Computed values

PuNi3-type NdIr3 by DFT-r2SCAN => shear modulus G 60.2 GPa, E 165 GPa, Poisson's coefficient ν 0.37, theoretical density 16.5 g/cm3, incompressibility K 211 GPa, universal anisotropy 2.5
rhombohedral KAc(SeO3)2 (R-3) by DFT-r2SCAN => V/N 18.4 Å³ per atom
monoclinic ordered W0.5Mo0.5 (C2/m) by DFT-r2SCAN => absorption cross section per unit volume of a small sphere in water from 400 to 700 nm 9.4 μm²/μm³, absorption cross section per unit volume of a small sphere in water from 700 to 1350 nm 5.1 μm²/μm³
cubic Rb3ErF6 (Fm-3m) by DFT-r2SCAN => conduction-band effective mass 0.54 m0
KGdGe2O6 (C2/c) by DFT-r2SCAN => distance to the convex hull 4 meV/atom, cohesive energy 5.37 eV per atom, theoretical density 4.94 g/cm3
rhombohedral Na4Y3InO8 (R-3m) by DFT-r2SCAN => distance to the convex hull 30 meV/atom, cohesive energy 5.34 eV per atom, theoretical density 4.65 g/cm3
orthorhombic RbErZnS3 (Cmcm) by DFT-HSE06 (remark: 4f levels left out) => calculated VBM–CBM gap 3.65 eV
monoclinic K2YBiTe4 (P2/m) by r2SCAN+rVV10 => elastic stiffness constant C46 10.5 GPa
triclinic RbCoSeCl6 (P1) by r2SCAN+U+rVV10 => V/N 28.1 Å³ per atom
C5H4ClNO (Fdd2) by DFT-HSE06 => calculated minimum direct band gap 4.31 eV, calculated E_g (with SOC) 4.24 eV
tetragonal PdInTaO6 (P42nm) by DFT-r2SCAN => elastic stiffness constant C11 258 GPa, elastic stiffness constant C12 197 GPa, elastic stiffness constant C13 159 GPa, elastic stiffness constant C33 428 GPa, elastic stiffness constant C44 89.6 GPa, elastic stiffness constant C66 195 GPa
orthorhombic Sr4Pd3Si (Pmm2) by DFT-r2SCAN => ⟨V_Bader⟩(Sr) 21.9 Å3, ⟨V_Bader⟩(Pd) 35.3 Å3, ⟨V_Bader⟩(Si) 32.9 Å3
tetragonal TiNbPdAl (P4mm) by DFT-r2SCAN => Ti 3d orbital occupancy per atom 2.8, band center ε_3d − E_F of occupied Ti states -1.45 eV, Nb 4d orbital occupancy per atom 4.4, band center ε_4d − E_F of occupied Nb states -1.87 eV, Pd 4d orbital occupancy per atom 9.3, band center ε_4d − E_F of occupied Pd states -4.02 eV
orthorhombic Ba2TeBr2F (Ibam) by r2SCAN+rVV10 => transport spin polarisation -6 %
tetragonal ZrTi2Mo (P4/mmm) by DFT-r2SCAN => formation energy -0.01 eV per atom
orthorhombic ordered Sr0.5Ca1.5Ge (Pmc21) by DFT-r2SCAN => energy separation ΔE to the next valence band 0.04 eV